First-principles data

| Formula | Space group | Case | Functional | Tensile stress across the cleavage plane when rigidly opened by 0.15 Å [GPa] | Tensile stress across the cleavage plane when rigidly opened by 0.3 Å [GPa] | Tensile stress across the cleavage plane when rigidly opened by 0.45 Å [GPa] | Tensile stress across the cleavage plane when rigidly opened by 0.6 Å [GPa] | Tensile stress across the cleavage plane when rigidly opened by 0.8 Å [GPa] | Tensile stress across the cleavage plane when rigidly opened by 1.05 Å [GPa] |
|---|---|---|---|---|---|---|---|---|---|
| copper (Cu) | #225 | cleavage on the (310) plane, cut between atomic planes 0.56 Å apart | r²SCAN | 12.0 | 19.1 | 22.2 | 22.9 | 22.1 | 19.3 |